Compound; System; Method; Remark; Solute binding energy at the most stable site relative to a substitutional site in bulk NiSi₂, negative if bound [eV]
Co-for-Ni substitution at the Σ5 (310)[001] STGB of fluorite NiSi₂; areal solute density 1/0.92 nm⁻²; DFT-PBEsol; not checked against measurements; 0.13
Al substituting for Si at the coincidence interface of Si-terminated NiSi2(111) with Ti-terminated TiN(111); one solute atom per 0.88 nm², matched at 7:12 surface cells, rotated by 10.9°, TiN strained by -2.8% and -2.8%; RPBE; "not checked against measurements; an idealized interface, with no sites tried inside the TiN"; 0.12